Simulation summary

GGA-PBEsol run on cobalt (Co) (P6₃/mmc), A-B-A-B sequence of close-packed steps on the (0001)-oriented surface, not reconstructed, height of one monolayer (remark: not checked against measurements; not resolved from the numerical error) finished: step-step repulsion strength A (energy per length A/w² at step spacing w) = -11 meV Å